1. Ni(111) (clean surface), ordered monolayer of the alkyne C14H26 (R-C≡CH → RCC* + ½ H2, R = dodecyl), surface density 5.5 molecules per nm², 2 in each cell: optB88-vdW on rev-vdW-DF2 geometries (remark: not checked against measurements; uncertain by about 0.2 μB) m_spin(coated FM slab) − m_spin(uncoated FM slab) -1.2 μB per molecule